DFT results

Calculations on initially bare Ag(100), after adsorbing 0.8 F per nm² (1.33 nm² cell) with r²SCAN+rVV10 (remark: from a provisional projection) yield a bond-averaged F-Ag ICOHP for added F atoms with Ag coordination number 4 of -0.54 eV and a ⟨ICOBI⟩(F–Ag), added F, CN_Ag = 4 of 0.08.